Simulation summary

Calculations on HfWN2 in P3m1 with PBEsol yield an electronic DOS in a window of about ±0.2 eV centered on the Fermi energy of 0.255 states/eV per atom and an average electron speed at the Fermi level of 2.327 10⁵ m/s.

With LAK, we obtain for ScRuGe in P-62m (-3.6% biaxial strain in the (0001) plane) a strain energy per atom of 37.42 meV per atom and a half-trace of the in-plane stress tensor (compression negative) of -9.942 GPa.